Simulation summary

| compound | system | theory | remark | result |
|---|---|---|---|---|
| InGaZnO4 quenched into the amorphous state at 270 K ps⁻¹ | O atom (neighbours Zn at 1.95 Å (which has 4 O), In at 2.10 Å (5 O), In at 2.20 Å (6 O); H at 2.30 Å; 2.3 Å from the defect) at interstitial H (charge 0; as H on metal; nearest metals Zn at 1.8 Å, Zn at 2.0 Å, In at 2.3 Å, Ga at 2.7 Å and Ga at 3.1 Å) | LAK on r²SCAN geometries | a learned potential made the glass; this form is never the stable one in HSE06 | integrated s spin density within the atom's PAW sphere 0.006 electrons; spin-up minus spin-down p occupancy of the atom's PAW sphere 0.198 electrons |
| gaseous IrCp(CO)(py) | name: carbonyl(cyclopentadienyl)(pyridine)iridium | ωB97M-V//ωB97X-D3(BJ) | not checked against measurements | vertical ionization energy 6.00 eV; IP_ad 5.82 eV; EA (vertical) 0.13 eV; adiabatic electron affinity (EA_a) 0.48 eV; VDE of the anion 0.57 eV |
| α-cristobalite SiO2(101) with 4.9 F per nm², after adsorbing 1.2 HF per nm² | 1.63 nm² cell | rev-vdW-DF2//r²SCAN+rVV10 | a rebuilt layer, which a real surface needn't reach | vacuum-level shift ΔE_vac from the unmodified surface, with the slab-interior potential as reference -0.22 eV |
| the reaction AlH3(N(CH3)3)(g) + MoO2I2(g) → Mo(s) + 1/2 AlI3(g) + 1/2 AlI(g) + HCN(g) + 2 CO(g) + 11/2 H2(g) | - | RPBE//rev-vdW-DF2 | this method missed its lab check, putting depositions too far uphill | reaction energy without zero-point or thermal corrections 4.95 eV; ΔrG at 200 °C, pi = 1 bar for every gas -0.90 eV; ΔrG at 300 °C, pi = 1 bar for every gas -1.90 eV; ΔrG at 400 °C, pi = 1 bar for every gas -2.91 eV |